{"compound": "TiMoS2Te2", "space_group": "P-6m2", "method": "rev-vdW-DF2", "density of electronic states g(E) within roughly 0.2 eV on either side of the Fermi level [states/eV per atom]": 0.722, "spin polarisation in the vicinity of the Fermi level [%]": 24.76, "largest atomic spin magnetic moment [μB]": 0.172}
{"compound": "LaNiCd", "space_group": "P-62m", "method": "vdW-DF2", "density of electronic states g(E) within roughly 0.2 eV on either side of the Fermi level [states/eV per atom]": 0.826}
{"compound": "Zr2WAl2", "space_group": "P4/mbm", "method": "LDA+SOC", "density of electronic states g(E) within roughly 0.2 eV on either side of the Fermi level [states/eV per atom]": 0.659}
{"compound": "Pt3TeSe5", "space_group": "R3", "method": "DFT (LDA)", "density of electronic states g(E) within roughly 0.2 eV on either side of the Fermi level [states/eV per atom]": 0.282}